Compound	Case	Functional	Remark	Standard Gibbs energy change at 25 °C [kJ/mol]
aqueous conversion of [Mn(C4H3O6)(H2O)3]⁻ (octahedral, sextet, ligand bound by 1 alcohol O and 2 carboxyl O, protonated at alcohol O) to [Mn(C4H4O6)(OH)(H2O)2]⁻ (octahedral, sextet, ligand bound by 2 alcohol OH and 1 carboxyl O, protonated at coordinated alcohol O ×2)	balanced by liquid water; ligand, in any protonation state: L-tartrate	PBE0-D3(BJ)/SMD//B3LYP-D4 with no outer waters	not checked against measurements	6.6
the aqueous conversion of [CeF2(OH)(H2O)4]⁺ (capped trigonal prismatic, singlet) to [CeF2(OH)(H2O)5]⁺ (dodecahedral, singlet)	balanced by liquid water	ωB97M-V/SMD//B3LYP-D4 with 12 explicit outer waters and a learned potential's vibrations	not checked against measurements; unsure by about 10 kJ/mol	15.0
aqueous conversion of [WCl(OH)5]²⁻ (octahedral, triplet) to [WOCl(OH)3]²⁻ (trigonal bipyramidal, singlet)	water in the balanced reaction taken as liquid	r2SCAN-D4/SMD//B3LYP-D4 with no outer waters	not checked against measurements	56.2
aqueous conversion of [Ba(C4H4O6)(H2O)6] (distorted tricapped trigonal prismatic, singlet, ligand bound by 2 alcohol OH and 1 carboxyl O, protonated at coordinated alcohol O ×2) to [Ba(C4H4O6)(H2O)7] (bicapped square antiprismatic, singlet, ligand bound by 2 alcohol OH and 1 carboxyl O, protonated at coordinated alcohol O ×2)	balanced by liquid water; ligand, in any protonation state: L-tartrate	LC-ωPBE-D3(BJ)/SMD//B3LYP-D4 with no outer waters	not checked against measurements	24.8
aqueous conversion of [Y(H3SiO4)(OH)(H2O)6]⁺ (square antiprismatic, singlet, ligand bound by 1 O, protonated at O ×3) to [Y(H3SiO4)(OH)(H2O)4]⁺ (octahedral, singlet, ligand bound by 1 O, protonated at O ×3)	balanced by liquid water; ligand, in any protonation state: silicate	PBE0-D3(BJ)/SMD//B3LYP-D4 with no outer waters	not checked against measurements	4.8
aqueous conversion of [VO(H2PO4)(H2O)4]⁺ (distorted octahedral, doublet, ligand bound by 1 phosphoryl O, protonated at phosphoryl O ×2) to [VO(H2PO4)(H2O)3]⁺ (square pyramidal, doublet, ligand bound by 1 phosphoryl O, protonated at phosphoryl O ×2)	balanced by liquid water; ligand, in any protonation state: phosphate	ωB97M-V/SMD//B3LYP-D4 with no outer waters	not checked against measurements	7.3
aqueous conversion of [La(C5H7O2)(OH)(H2O)4]⁺ (distorted pentagonal bipyramidal, singlet, ligand bound by 2 carbonyl O) to [La(C5H7O2)(OH)(H2O)2]⁺ (trigonal bipyramidal, singlet, ligand bound by 2 carbonyl O)	balanced by liquid water; ligand, in any protonation state: acetylacetonate	ωB97M-V/SMD//B3LYP-D4 with no outer waters	not checked against measurements	3.0
aqueous conversion of [Y(C6H6O7)(H2O)5]⁺ (square antiprismatic, singlet, ligand bound by 1 alcohol OH and 2 carboxyl O, protonated at carboxyl O and coordinated alcohol O) to [Y(C6H6O7)(H2O)4]⁺ (capped trigonal prismatic, singlet, ligand bound by 1 alcohol OH and 2 carboxyl O, protonated at carboxyl O and coordinated alcohol O)	balanced by liquid water; ligand, in any protonation state: citrate	ωB97M-V/SMD//B3LYP-D4 with no outer waters	not checked against measurements	15.1